Computed values

## Zn grain boundary diffusion along the Σ9 (221)[1-10] symmetric tilt boundary in fcc Cu
RPBE results
remark: the same calculation in r2SCAN missed its lab check
energy of substitutional Zn above the most favourable Zn configuration there: 0.00 eV
energy difference between the substitutional Zn–vacancy pair on Cu sites and the most stable state of Zn there: 0.39 eV
relative energy of the Zn interstitial or interstitialcy, referenced to the most stable Zn state there: 0.83 eV